Computed values

| compound | symmetry | case | theory | remark | result |
|---|---|---|---|---|---|
| ordered K<sub>0.25</sub>Li<sub>1.75</sub>O | #215 | - | RPA@r²SCAN | - | heat of formation -1.71 eV/atom |
| AsHSr | #11 | neutral V<sub>Sr</sub>, 48-atom simulation cell, with respect to the elemental phases | DFT-PBEsol | - | formation enthalpy 4.69 eV |
| Lu3InS2O4 | P1 | - | DFT-PBEsol | doubtful | harmonic mean of the directional hole effective masses 2.305 m0 |
| strontium titanium fluoride SrTiF<sub>6</sub> | #166 | (11-20) slab, t<sub>film</sub> = 3.6 Å | DFT (r2SCAN) | - | ionization potential (IP) 9.64 eV |
| CrIr4 | - | (110) film, about 8 Å thick ({210} on the underlying cubic axes), with Au for the outermost Ir | DFT-PBEsol | - | average DOS within approximately ±0.2 eV of the Fermi level 1.094 states/eV per atom; spin polarization near the Fermi level 15.57 %; maximum atom-resolved spin moment 1.791 μB |
| intermetallic MoIr<sub>6</sub>Ga | #123 | - | hybrid DFT (HSE06) | - | K<sub>0</sub> 343 GPa |
| titanium gold zinc carbide Ti<sub>4</sub>AuZnC<sub>2</sub> | #187 | Sn<sub>Zn</sub>, 1-in-4 replacement | DFT (LDA) | - | average DOS within approximately ±0.4 eV of the Fermi level 0.688 states/eV per atom |
| (110)-oriented intermetallic AuInSn surface | #216 | t<sub>film</sub> = 9.3 Å | HSEsol+SOC | - | average DOS within approximately ±0.2 eV of the Fermi level 0.269 states/eV per atom |
| K<sub>2</sub>Li<sub>2</sub>SSe | #99 | neutral V<sub>K</sub> (14-fold site), 24-atom simulation cell, with respect to the elemental phases | DFT (LDA) | doubtful: it includes the strain energy of another functional's geometry | formation enthalpy 2.97 eV |
| Co7Al11Ge | P1 | close pair | hybrid DFT (HSE06) | doubtful: it includes the strain energy of another functional's geometry | energy change ΔE on forming the pair from isolated defects 0.545 eV |
| Sr2FeO3 | Immm | (010) surface, 7.6 Å film | MVS | - | magnetic moment per atom 0.67 μ_B/atom |
| C<sub>3</sub>Hf<sub>5</sub>N<sub>4</sub>Ti<sub>2</sub> | #160 | Zr<sub>Hf</sub> (site 5 of 5), 6.67% Zr doping | v2-sregTM | - | average DOS within approximately ±0.4 eV of the Fermi level 0.256 states/eV per atom |